## Mg₂Cd₄ZnS₇ (R3m)
HSE results
calculated VBM–CBM gap: 2.56 eV

## IrSF (R3m)
HSE06+D3 results
calculated VBM–CBM gap: 2.55 eV

## Cd4ZnHgSe6 (Cm)
HISS+SOC results
calculated VBM–CBM gap: 1.45 eV

## NbVW₂ (P4/mmm)
HSE results
calculated VBM–CBM gap: 0.00 eV

## Cd₆TeS₅ (P1)
HSEsol results
calculated VBM–CBM gap: 0.91 eV

## D022 VNi₃, -0.75% isotropic strain within the (001) plane
HSE results
calculated VBM–CBM gap: 0.00 eV

## Li₅CuO₂Te (P4/mmm)
HSE results
calculated VBM–CBM gap: 2.28 eV

## Ca₃AlO (Pm3̄m), [110] axis strained uniaxially by -0.5%
HSE03 results
calculated VBM–CBM gap: 0.00 eV